Computed values

1. BaGaCuS$_3$ [Cmcm, #63]: PET-MAD-S 1.6 (machine-learned potential) volume 20.5 Å3/atom